Compound, Space group, System, Theory, Result
tetragonal molybdenum borosilicide, I4/mcm, -, r2SCAN meta-GGA, heat of formation -0.43 eV per atom
hole in corundum-structured Ga2O3 under strains of +1% and 0%, -, -, our DFT code (PBEsol+U), energy gain upon self-trapping 1.11 eV; polaron hopping barrier 0.521 eV; optical trap depth 2.88 eV
orthorhombic Ba3Rh7B6, F222, -, r2SCAN meta-GGA, volume per atom 15.3 Å3/atom
monoclinic FeCoP4, P2_1/c, -, r2SCAN meta-GGA, theoretical density 5.15 g/cm³; formation energy ΔEcp relative to the most competing phases 26 meV per atom; cohesive energy (E_coh) 4.29 eV per atom; electronic density of states at the Fermi level N(EF) 0.06 per eV per atom
KMo3Se3, P63/m, (10-10) surface, DFT (PBE), work function Φ 3.00 eV
CHA-type AlPO4 with Cd and a proton, -, -, our DFT code (PBE-D3), NH3 binding energy (BE) 140 kJ mol⁻¹; H2O binding energy (BE) 77.6 kJ mol⁻¹; PH3 binding energy (BE) 85.6 kJ mol⁻¹; largest free sphere diameter 3.0 Å
"SiMeEt(NCC(F)(F)F)2, 150 °C", -, -, B3LYP-D3(BJ) energies with OrbMol vibrations in transition-state theory, log10 of the oxide selectivity 9.20
orthorhombic BaLa3Al4Ge2, Amm2, -, r2SCAN meta-GGA, magnetization M 0.00 μ_B/atom
cubic Ac3Sn, Pm-3m, -, DFT (PBE), calculated energy gap 0.00 eV
tetragonal Zr5Ga2Si, I4/mcm, -, r2SCAN meta-GGA, volume per atom 20.0 Å3/atom
"Si: silicon with 1 C, 1 F and 1 H added, and 2 Si removed, structure bf28ef", -, -, our DFT code (PBEsol), energy relative to the initial configuration -0.79 eV
"ZnSe:Li (N_Li = 10^16.89 cm⁻³, T_growth = 1000 °C, anion share = 0.31)", -, -, VASP (PBEsol with hybrid band edges), log₁₀ of the hole density in cm⁻³ 15.60; log10 of the compensating charge density in cm⁻³ 16.57; μ − μ_sat -0.899 eV